DFT results

| compound | system | functional | remark | initial-state Ga 1s core-level shift (CLS) from the mean Ga binding energy in the defect-free film [eV] | initial-state chemical shift of the Ga 1s XPS binding energy from the same atom's defect-free value [eV] |
|---|---|---|---|---|---|
| amorphous InGaZnO₄ with a low mass density of 5.53 g cm⁻³ | Ga atom (neighbours O at 1.84, 1.88 and 1.88 Å; H at 1.58 Å; nearest metal Zn at 2.91 Å; 1.58 Å from the defect) at an O vacancy holding two H (charge 0; as two H on metals; the missing O was bonded to 1 In and 2 Ga; nearest metals Ga at 1.6 Å, In at 2.2 Å, Ga at 2.5 Å, Zn at 2.9 Å and Ga at 3.6 Å) | r²SCAN | not checked against measurements; a learned potential made the glass; with the core hole its sign may differ | 0.13 | 0.27 |